Computed values

O6 Ta2 Zn1 in C2, monoclinic; DFT-PBEsol; E_form -2.5 eV/atom
Ba1 C1 O3(011̄5) in R3m, rhombohedral; r2SCAN+rVV10; surface formation energy 0.6 J/m²
Ge13 Rh4 Tm3(110) in Pm3̄n, cubic; DFT-r2SCAN; surface formation energy 1.0 J/m²
Nb3Ga in P4/mmm, neutral Nb vacancy, Nb-rich; DFT-r2SCAN; energy of formation 1.2 eV
Ca3 O12 V5 in R3̄c, rhombohedral; r2SCAN+U; largest atom-resolved magnetic moment 1.55 Bohr magnetons; saturation magnetic polarisation J_s 0.34 T; energy change from FM to the most stable non-FM ordering 10 meV per magnetic atom
Ag6 F12 Y1 in R3̄, rhombohedral; DFT-r2SCAN; crystallographic density D_x 5.52 g/cc; E_compound − E_competing phases 48 meV per atom; energy of cohesion 3.58 eV/atom; Fermi-level density of states 0.28 per eV per atom
Ge1 O4 V1 in I4₁md, tetragonal; r2SCAN+U; shear modulus of elasticity 142 GPa; modulus of elasticity 360 GPa
La1 P2 Ru2 in I4/mmm, tetragonal; DFT-r2SCAN; net magnetization 0.0 Bohr magnetons per atom